We ran ωB97X-D3(BJ) on the homogeneous gas reaction in which Sn(CH3)4 and GeH4 swap ligands to yield SnH(CH3)3 and GeH3CH3 and found that its Sn-C distance (reacting bond in the first reactant) is 2.14 Å, its Sn-C Mayer bond order (reacting bond in the first reactant) is 1.02, its Hirshfeld charge on the Sn in the first reactant is 0.52 e, its Ge-H distance (reacting bond in the second reactant) is 1.53 Å, its Ge-H Mayer bond order (reacting bond in the second reactant) is 0.96 and its Hirshfeld charge on the Ge in the second reactant is 0.24 e.